First-principles data

When Pd3PtS8 (space group P-3m1, No. 164) is calculated with DFT-LDA, the near-Fermi-level density of states (DOS, window half-width ≈ 0.4 eV) is 0.305 states/eV per atom.